- Ti3B4C (P63/mmc), spin-orbit: if heavy: phonons alone in r2SCAN, at 300 K phonon contribution to the electrical resistivity at 300 K 8.10 uOhm cm, r2SCAN electron mean free path at 300 K, including any spin-orbit correction 32.8 nm
- Y3S4 (I4/mmm), spin-orbit: if heavy: phonons alone in r2SCAN, at 300 K phonon contribution to the electrical resistivity at 300 K 29.16 uOhm cm, r2SCAN electron mean free path at 300 K, including any spin-orbit correction 9.3 nm
- Y3Pd7Au2 (Cmmm), spin-orbit: if heavy: the Boltzmann equation for a metal (on r2SCAN's electron-phonon coupling, with PBEsol's spin-orbit correction) phonon contribution to the electrical resistivity at 300 K 6.62 uOhm cm, minimum over directions of the phonon-limited resistivity ρ at 300 K (r2SCAN, with SOC correction if any) 5.82 uOhm cm, ratio of worst-direction to best-direction resistivity in r2SCAN, after any SOC correction 1.25, r2SCAN electron mean free path at 300 K, including any spin-orbit correction 52.0 nm, r2SCAN Drude scattering time τ of electrons at 300 K, including any SOC correction 60.8 fs, electrical resistivity of a square nanowire 8 nm wide at 300 K (r2SCAN, with any SOC correction) 23.6 uOhm cm
- TaMo (Pm-3m), spin-orbit: if heavy: the Boltzmann equation for a metal (on r2SCAN's electron-phonon coupling, with PBEsol's spin-orbit correction) phonon contribution to the electrical resistivity at 300 K 4.53 uOhm cm, minimum over directions of the phonon-limited resistivity ρ at 300 K (r2SCAN, with SOC correction if any) 4.53 uOhm cm, ratio of worst-direction to best-direction resistivity in r2SCAN, after any SOC correction 1.00, r2SCAN electron mean free path at 300 K, including any spin-orbit correction 16.6 nm, r2SCAN Drude scattering time τ of electrons at 300 K, including any SOC correction 17.4 fs, electrical resistivity of a square nanowire 8 nm wide at 300 K (r2SCAN, with any SOC correction) 14.2 uOhm cm
- L12 AlCu3, spin-orbit: if heavy: phonons alone in r2SCAN, at 300 K phonon contribution to the electrical resistivity at 300 K 3.99 uOhm cm, r2SCAN electron mean free path at 300 K, including any spin-orbit correction 18.6 nm
- CrP (P-6m2), spin-orbit: if heavy: phonons alone in r2SCAN, at 300 K phonon contribution to the electrical resistivity at 300 K 21.42 uOhm cm, r2SCAN electron mean free path at 300 K, including any spin-orbit correction 5.6 nm
- theta-CuAl2 (I4/mcm), spin-orbit: if heavy: phonons alone in r2SCAN, at 300 K phonon contribution to the electrical resistivity at 300 K 5.58 uOhm cm, r2SCAN electron mean free path at 300 K, including any spin-orbit correction 15.6 nm [expt.: resistivity 6 μΩ cm]
- BeSc2B3 (P6/mmm), spin-orbit: if heavy: phonons alone in r2SCAN, at 300 K phonon contribution to the electrical resistivity at 300 K 20.77 uOhm cm, r2SCAN electron mean free path at 300 K, including any spin-orbit correction 7.1 nm